DFT results

[MS-PBEl] MnRu₇Si₄ (space group Cm), close dopant pair: DOS near EF (about ±0.4 eV) = 0.695 states/eV per atom, spin polarisation of the electronic states near the Fermi level = -2.02 %, total spin moment per cell = 5.359 μ_B, max. atomic spin moment ms = 2.853 μ_B
[PBEsol+DMFT] BaPdN (space group P42/mmc), Cl substituting for N, 1 in 8: maximum dynamically screened moment of a d shell in the paramagnetic state = 0.053 μ_B, largest unscreened (instantaneous) d-shell local moment = 0.738 μ_B